First-principles data

## PuGa3 (Pm-3m)
DFT-PBEsol results
E_f: -0.53 eV atom⁻¹

## BaPbHfNbO6 (P4/nmm)
DFT-PBEsol results
E_f: -2.79 eV atom⁻¹

## Sc4ZrHg (P4/mmm)
r²SCAN+SOC results
E_f: -0.17 eV atom⁻¹

## Co4Cu3Ni (Immm)
DFT (r2SCAN) results
E_f: 0.09 eV atom⁻¹

## ordered Sr0.5Ca1.5CoAgN (Fmmm)
SevenNet-0 (machine-learned potential) results
E_f: -0.42 eV atom⁻¹

## Nb2Pd (Fmmm)
hybrid DFT (HSE06) results
E_f: -0.31 eV atom⁻¹

## CuGeBiSe (R3m)
MACE-MPA-0 (machine-learned potential) results
E_f: -0.05 eV atom⁻¹

## Ni3Au2AgSb2 (Amm2)
DFT (r2SCAN) results
E_f: 0.12 eV atom⁻¹

## ZrZn2Sb (I-4m2)
DFT (LDA) results
remark: doubtful: it includes the strain energy of another functional's geometry
E_f: -0.35 eV atom⁻¹

## HfNiCuAl (P-3m1)
DFT (LDA) results
remark: doubtful: it includes the strain energy of another functional's geometry
E_f: -0.52 eV atom⁻¹

## MgCa (Pm-3m)
DFT-PBEsol results
E_f: -0.09 eV atom⁻¹

## Al3B5N8 (P-6m2)
DFT (LDA) results
remark: doubtful: it includes the strain energy of another functional's geometry
E_f: -0.73 eV atom⁻¹